Computed values

Sb2Te3 [R-3m], sheet, 3 layers by PET-MAD-S 1.6+D3(BJ) (machine-learned potential) -> cleaving energy 0.37 J m⁻²